{"compound": "a Ga dangling bond (backed by three N) with added S near the interface of SiO2 on the polar faces of GaN", "system": "0.7 Å into the GaN from interface 1, the Ga face, (0001), of GaN against SiO2", "method": "HISS", "remark": "one site in one model; one charge is only metastable; a lower structure may be missing; the passivant also bonds to other atoms; the passivant doesn't stay bonded at the defect; the defect moves or rebonds away from this site; includes a wider rearrangement of the stack; its rebonding leaves an atom further out short of a bond; its depth differs with its charge; the same calculation in HSE06 missed its lab check", "E_t − E_v (+4/+3), GaN [eV]": -2.04}